{"formula": "SrSnO3", "sg": "Imma", "case": "P substituting for O (4-fold site), 16.7% P", "xc": "r²SCAN", "lattice constant a [Å]": 6.165, "lattice constant b [Å]": 8.057, "lattice constant c [Å]": 6.165, "mean distance from the doped site to its 2 nearest neighbours [Å]": 2.505, "change in volume per atom [%]": 15.31}
{"formula": "Au3Ag", "sg": "I4/mmm", "case": "(100) surface, 6.1 Å film", "xc": "mBEEF", "remark": "doubtful", "work function [eV]": 5.00}
{"formula": "triclinic TaNb5As2P4", "sg": "#1", "xc": "HSE", "calculated gap between filled and empty levels [eV]": 0.000}
{"formula": "monoclinic Ag2Cu3Al2", "sg": "#12", "xc": "MACE-MPA-0 (machine-learned potential)", "remark": "without LO-TO splitting", "highest zone-center phonon frequency [cm⁻¹]": 258}